PET-OMat-S (machine-learned potential) predicts that BaBiPdSb (Cmcm) has a volume of 30 Å³/atom.